First-principles data

AgCo₃H₂P₃O₁₂ in C2/c
functional: r²SCAN+U
mean Bader charge (Ag): 0.72 e
mean Bader charge (Co): 1.49 e
mean Bader charge (H): 0.67 e
mean Bader charge (P): 3.87 e
mean Bader charge (O): -1.51 e

PtRhFe₆ in P4/mmm
functional: DFT-r2SCAN
mean Bader charge (Fe): 0.33 e
mean Bader charge (Rh): -0.85 e
mean Bader charge (Pt): -1.15 e

ScRbGeSe₃ in P2₁/m
functional: r²SCAN+rVV10
mean Bader charge (Rb): 0.81 e
mean Bader charge (Sc): 1.81 e
mean Bader charge (Ge): 0.57 e
mean Bader charge (Se): -1.06 e

CrInF₄ in C2/m
functional: r²SCAN+U+rVV10
mean Bader charge (In): 0.91 e
mean Bader charge (Cr): 2.04 e
mean Bader charge (F): -0.74 e

PuY₃Cs₃O₈ in R3̄m
functional: r²SCAN+U
mean Bader charge (Cs): 0.81 e
mean Bader charge (Y): 2.19 e
mean Bader charge (Pu): 2.35 e
mean Bader charge (O): -1.42 e

ordered Zr₀.₅Ti₀.₅Br₃ in P1̄
functional: r²SCAN+U+rVV10
mean Bader charge (Zr): 2.18 e
mean Bader charge (Ti): 1.53 e
mean Bader charge (Br): -0.62 e

Pd₃Ca₂Sb₂ in C2/m
functional: DFT-r2SCAN
mean Bader charge (Ca): 1.40 e
mean Bader charge (Pd): -0.66 e
mean Bader charge (Sb): -0.41 e

In₄Ni₂MgY in Amm2
functional: DFT-r2SCAN
mean Bader charge (Y): 1.61 e
mean Bader charge (Mg): 1.53 e
mean Bader charge (Ni): -0.96 e
mean Bader charge (In): -0.30 e

tantalum digermanide (TaGe₂) in P4/nmm
functional: DFT-r2SCAN
mean Bader charge (Ta): 1.13 e
mean Bader charge (Ge): -0.57 e

TaNa₄N₃ in Ibca
functional: DFT-r2SCAN
mean Bader charge (Na): 0.81 e
mean Bader charge (Ta): 2.34 e
mean Bader charge (N): -1.86 e

Y₂Ba₃O₅Br₂ in I4/mmm
functional: DFT-r2SCAN
mean Bader charge (Ba): 1.55 e
mean Bader charge (Y): 2.15 e
mean Bader charge (O): -1.47 e
mean Bader charge (Br): -0.80 e

RuMoBaP₂ in I4̄m2
functional: DFT-r2SCAN
mean Bader charge (Ba): 1.32 e
mean Bader charge (Mo): 0.76 e
mean Bader charge (Ru): -0.19 e
mean Bader charge (P): -0.95 e

AlInBa in Pnma
functional: DFT-r2SCAN
mean Bader charge (Ba): 1.13 e
mean Bader charge (In): -0.97 e
mean Bader charge (Al): -0.16 e

MgIn2HfO6 in R3
functional: DFT-r2SCAN
mean Bader charge (Mg): 1.76 e
mean Bader charge (In): 1.95 e
mean Bader charge (Hf): 2.69 e
mean Bader charge (O): -1.39 e

NbZr₃Se₈ in R3̄m
functional: r²SCAN+rVV10
mean Bader charge (Zr): 1.99 e
mean Bader charge (Nb): 1.72 e
mean Bader charge (Se): -0.96 e

FrClO₄ in Pnma
functional: DFT-r2SCAN
mean Bader charge (Fr): 0.96 e
mean Bader charge (Cl): 3.32 e
mean Bader charge (O): -1.07 e

Sr4Nb2O9 in P63/m
functional: DFT-r2SCAN
mean Bader charge (Sr): 1.63 e
mean Bader charge (Nb): 2.78 e
mean Bader charge (O): -1.34 e

Hg₃S₂F₂ in I2₁3
functional: DFT-r2SCAN
mean Bader charge (Hg): 0.80 e
mean Bader charge (S): -0.42 e
mean Bader charge (F): -0.78 e

Cs₂SiTeS₂ in C2/m
functional: r²SCAN+rVV10
mean Bader charge (Cs): 0.81 e
mean Bader charge (Si): 2.23 e
mean Bader charge (Te): -0.99 e
mean Bader charge (S): -1.43 e

ScMgHf2N in P4/mmm
functional: DFT-r2SCAN
mean Bader charge (Sc): 1.28 e
mean Bader charge (Mg): 1.43 e
mean Bader charge (Hf): -0.25 e
mean Bader charge (N): -2.21 e

Au₁₂AgPd₃ in P4/mmm
functional: DFT-r2SCAN
mean Bader charge (Pd): 0.08 e
mean Bader charge (Ag): 0.30 e
mean Bader charge (Au): -0.05 e

TaTiSi in Fddd
functional: DFT-r2SCAN
mean Bader charge (Ti): 1.17 e
mean Bader charge (Ta): 0.31 e
mean Bader charge (Si): -1.48 e

Ba(NO₂)₂·H₂O in P6₅
functional: DFT-r2SCAN
mean Bader charge (Ba): 1.71 e
mean Bader charge (N): 0.48 e
mean Bader charge (H): 0.62 e
mean Bader charge (O): -0.78 e

Ir₄CoSc₅ in P4/mmm
functional: DFT-r2SCAN
mean Bader charge (Sc): 1.59 e
mean Bader charge (Co): -1.26 e
mean Bader charge (Ir): -1.68 e

LaIrB in Cmce
functional: DFT-r2SCAN
mean Bader charge (La): 1.53 e
mean Bader charge (Ir): -1.36 e
mean Bader charge (B): -0.17 e

Y2Ni3PtGa4 in P-4m2
functional: DFT-r2SCAN
mean Bader charge (Y): 1.76 e
mean Bader charge (Ni): -0.69 e
mean Bader charge (Pt): -1.25 e
mean Bader charge (Ga): -0.05 e

Sc5CoRh4 in P4/mmm
functional: DFT-r2SCAN
mean Bader charge (Sc): 1.54 e
mean Bader charge (Co): -1.39 e
mean Bader charge (Rh): -1.58 e

Ir₇Y₄Ge₆ in Im3̄m
functional: DFT-r2SCAN
mean Bader charge (Y): 1.80 e
mean Bader charge (Ir): -1.00 e
mean Bader charge (Ge): -0.03 e

Co5In in Cmmm
functional: DFT-r2SCAN
mean Bader charge (Co): -0.05 e
mean Bader charge (In): 0.24 e

Mg₃AcSb₃ in R3̄
functional: r²SCAN+rVV10
mean Bader charge (Ac): 1.79 e
mean Bader charge (Mg): 1.55 e
mean Bader charge (Sb): -2.15 e

SnY₂F₈ in C2/m
functional: DFT-r2SCAN
mean Bader charge (Y): 2.42 e
mean Bader charge (Sn): 1.69 e
mean Bader charge (F): -0.82 e

In₃Ni₂ in P3̄m1
functional: DFT-r2SCAN
mean Bader charge (Ni): -0.45 e
mean Bader charge (In): 0.30 e